Q: What does r2SCAN ΔSCF on r2SCAN+rVV10 geometries give for a surface Mg atom (bonded to 5 O, and to I of the adsorbate; level with the adsorbate-free surface's top heavy atom; one of 2 alike) beside intact adsorbed SiH2I2 on clean MgO(100) slab (coverage 0.71 per nm²) (remark: its lab check passed, but had no case like this)?
A: The core-level Mg 2p3/2 binding-energy shift (relative to the substrate's own line) is 0.71 eV, the initial-state part of the Mg 2p3/2 shift (relative to the substrate's own line) is 0.66 eV and the final-state (screening) part of the Mg 2p3/2 shift (relative to the substrate's own line) is 0.05 eV.